Simulation summary

Formula; System; Functional; Energy of a vacancy of the least electronegative element [eV]; Change of the net moment by a vacancy [μB]
marcasite LiO₂; neutral Li vacancy; r2SCAN meta-GGA; 3.75; 0.01